crystal; symmetry; system; method; remark; result
lithium gallium sulfide (LiGaS2); #164; biaxially strained by +3% in the (0001) plane; PBE; -; "energy difference ΔE with respect to the unstrained lattice 15.07 meV atom⁻¹; avg. in-plane stress (+ = tension) 4.726 GPa"
cubic perovskite SrNbO3; Pm-3m; -1.2% biaxial strain in the (001) plane; AM05; doubtful: it includes the strain energy of another functional's geometry; energy difference ΔE with respect to the unstrained lattice -3.089 meV atom⁻¹
MoSeTe; P63mc; +1.6% biaxial strain in the (0001) plane, other dimensions held; PBE+D3(BJ); -; "energy difference ΔE with respect to the unstrained lattice 6.022 meV atom⁻¹; avg. in-plane stress (+ = tension) 2.895 GPa"
ordered GaTe0.5Se0.25S0.25; #156; biaxially strained by +1.2% in the (0001) plane; PBEsol+D3(BJ); -; "energy difference ΔE with respect to the unstrained lattice 1.937 meV atom⁻¹; avg. in-plane stress (+ = tension) 1.099 GPa"
SrBi2O6; #162; uniaxial [0001] strain of +3%; MACE-MPA-0 (machine-learned potential); -; "energy difference ΔE with respect to the unstrained lattice 2.811 meV atom⁻¹; uniaxial stress (tension positive) 1.820 GPa"
ordered W0.5Mo0.5Te2; -; ultrathin sheet, -1% in-plane biaxial strain; Stillinger-Weber (force field); -; "energy difference ΔE with respect to the unstrained lattice 2.490 meV atom⁻¹; mean in-plane 2D stress (positive = tensile) -1.099 N/m"
TiWSi4; #38; uniaxial [100] strain of -1%; PET-MAD-S 1.6 (machine-learned potential); -; "energy difference ΔE with respect to the unstrained lattice 0.697 meV atom⁻¹; uniaxial stress (tension positive) -1.606 GPa"
Ga3PAs2; P63mc; +0.8% biaxial strain in the (10-10) plane; GFN1-xTB (tight binding); -; "energy difference ΔE with respect to the unstrained lattice 1.127 meV atom⁻¹; avg. in-plane stress (+ = tension) 0.959 GPa"
cubic strontium titanium oxide; #221; +1.5% (001) biaxial strain, out-of-plane dimension fixed; PET-MAD-S 1.6 (machine-learned potential); -; "energy difference ΔE with respect to the unstrained lattice 6.810 meV atom⁻¹; avg. in-plane stress (+ = tension) 5.884 GPa"
Ba2TiSnO6; #123; biaxially strained by -1.6% in the (100) plane; PET-OMat-S (machine-learned potential); -; "energy difference ΔE with respect to the unstrained lattice 6.824 meV atom⁻¹; avg. in-plane stress (+ = tension) -5.064 GPa"
ordered W0.5Mo0.5SSe; #187; biaxially strained by +3.6% in the (0001) plane; optB86b-vdW; -; "energy difference ΔE with respect to the unstrained lattice 35.88 meV atom⁻¹; avg. in-plane stress (+ = tension) 7.862 GPa"
MoSSe; #187; biaxially strained by +3% in the (0001) plane; GFN1-xTB (tight binding); doubtful: it relaxed to a cell whose proportions differ from the given one's by over 8%; "energy difference ΔE with respect to the unstrained lattice 17.28 meV atom⁻¹; avg. in-plane stress (+ = tension) 4.635 GPa"
AuCuAl4; #66; uniaxial [100] strain of +2.4%; EAM (force field); -; "energy difference ΔE with respect to the unstrained lattice 1.318 meV atom⁻¹; uniaxial stress (tension positive) 1.031 GPa"
Si2GeO6; #21; biaxially strained by -2% in the (001) plane; PET-OMAD-S (machine-learned potential); -; "energy difference ΔE with respect to the unstrained lattice 4.025 meV atom⁻¹; avg. in-plane stress (+ = tension) -2.205 GPa"
WCrSi4; #65; biaxially strained by +0.8% in the (001) plane; LDA; doubtful; energy difference ΔE with respect to the unstrained lattice 2.720 meV atom⁻¹
CdI2-type hafnium(IV) selenide; -; biaxially strained by +1.5% in the (0001) plane; SevenNet-0+D3(BJ) (machine-learned potential); -; "energy difference ΔE with respect to the unstrained lattice 4.048 meV atom⁻¹; avg. in-plane stress (+ = tension) 1.766 GPa"
KNaNiF4; #42; biaxially strained by -1% in the (110) plane; PET-OMat-S+D3(BJ) (machine-learned potential); -; "energy difference ΔE with respect to the unstrained lattice 0.818 meV atom⁻¹; avg. in-plane stress (+ = tension) -0.963 GPa"
ordered W0.5Mo0.5Al5; #149; uniaxial [11-20] strain of -1%; PET-OMAD-S (machine-learned potential); -; "energy difference ΔE with respect to the unstrained lattice 1.017 meV atom⁻¹; uniaxial stress (tension positive) -2.186 GPa"
ordered AlAs0.5Sb0.5; #160; biaxially strained by -1.6% in the (0001) plane; PET-OMat-S+D3(BJ) (machine-learned potential); -; "energy difference ΔE with respect to the unstrained lattice 5.448 meV atom⁻¹; avg. in-plane stress (+ = tension) -2.151 GPa"
AlB2-type niobium diboride; #191; uniaxial [0001] strain of -1%; SevenNet-l3i5 (machine-learned potential); -; "energy difference ΔE with respect to the unstrained lattice 0.909 meV atom⁻¹; uniaxial stress (tension positive) -3.134 GPa"
ordered AlP0.8As0.2; #82; uniaxial [001] strain of -1.2%; GFN1-xTB (tight binding); -; "energy difference ΔE with respect to the unstrained lattice 0.619 meV atom⁻¹; uniaxial stress (tension positive) -0.760 GPa"
BiSbSe2Te; -; ultrathin sheet, +1% in-plane biaxial strain; PBE; -; "energy difference ΔE with respect to the unstrained lattice 1.271 meV atom⁻¹; mean in-plane 2D stress (positive = tensile) 0.748 N/m"
CoPdNi2; #12; [100] axis strained by +2%, remaining dimensions unchanged; EAM (force field); -; "energy difference ΔE with respect to the unstrained lattice 3.772 meV atom⁻¹; uniaxial stress (tension positive) 4.817 GPa"
germanium(II) sulfide (GeS); -; ultrathin sheet, +1% in-plane biaxial strain; PBE; doubtful: it relaxed to a cell whose proportions differ from the given one's by over 8%; "energy difference ΔE with respect to the unstrained lattice 1.092 meV atom⁻¹; mean in-plane 2D stress (positive = tensile) 0.452 N/m"